Crystal, Symmetry, Theory, Result
La2Pd6SnB, R-3m, r²SCAN, formation energy per atom -0.7 eV per atom
orthorhombic NdNi2In, Pmma, r²SCAN, interband ε_2 at 0.5 eV 83; interband ε_2 at 0.75 eV 55; interband ε_2 at 1 eV 40; interband ε_2 at 1.25 eV 31; interband ε_2 at 1.5 eV 22; interband ε_2 at 2 eV 18